Computed values

When C$_{36}$H$_{26}$N$_8$ (space group P-1) is calculated with r2SCAN+rVV10 shifted to the HSE06 gap, the calculated onset above band gap is 0.26 eV, the onset of direct absorption at 10 per μm is 2.80 eV, the direct absorption at 589 nm is 0.00 per μm and the efficiency of an ideal solar cell 0.5 μm thick by direct absorption is 6.6 %.
We ran r2SCAN shifted to the HSE06 gap on NaPtIrO4 (space group Imma) and found that its calculated onset above band gap is 0.13 eV, its onset of direct absorption at 10 per μm is 2.42 eV, its direct absorption at 589 nm is 1.4 per μm and its efficiency of an ideal solar cell 0.5 μm thick by direct absorption is 19.5 %.
We ran r2SCAN+rVV10 shifted to the HSE06 gap on InGa4I5 (space group Immm) and found that its calculated onset above band gap is 0.16 eV, its onset of direct absorption at 10 per μm is 2.62 eV, its direct absorption at 589 nm is 2.5 per μm and its efficiency of an ideal solar cell 0.5 μm thick by direct absorption is 24.6 %.
When CsRb$_2$Hg$_2$Br$_7$ (space group I4/mmm) is calculated with r2SCAN+rVV10 shifted to the HSE06 gap, the calculated onset above band gap is 1.12 eV, the onset of direct absorption at 10 per μm is 3.59 eV, the direct absorption at 589 nm is 7.3 per μm and the efficiency of an ideal solar cell 0.5 μm thick by direct absorption is 7.3 %.
We ran r2SCAN shifted to the HSE06 gap on Si (space group Imma) and found that its calculated onset above band gap is 0.52 eV, its onset of direct absorption at 10 per μm is 2.75 eV, its direct absorption at 589 nm is 1.6 per μm and its efficiency of an ideal solar cell 0.5 μm thick by direct absorption is 18.1 %.
When TlPd$_2$F$_5$ (space group Imma) is calculated with r2SCAN shifted to the HSE06 gap, the calculated onset above band gap is 0.33 eV, the onset of direct absorption at 10 per μm is 3.86 eV, the direct absorption at 589 nm is 0.00 per μm and the efficiency of an ideal solar cell 0.5 μm thick by direct absorption is 7.8 %.
We ran r2SCAN+rVV10 shifted to the HSE06 gap on Tl$_2$U$_2$Se$_5$ (space group Cmce) and found that its calculated onset above band gap is 0.32 eV, its onset of direct absorption at 10 per μm is 1.85 eV, its direct absorption at 589 nm is 19 per μm and its efficiency of an ideal solar cell 0.5 μm thick by direct absorption is 23.7 %.
When Cs2KPu3O12 (space group R-3m) is calculated with r2SCAN shifted to the HSE06 gap, the calculated onset above band gap is 0.44 eV, the onset of direct absorption at 10 per μm is 2.99 eV, the direct absorption at 589 nm is 0.00 per μm and the efficiency of an ideal solar cell 0.5 μm thick by direct absorption is 6.1 %.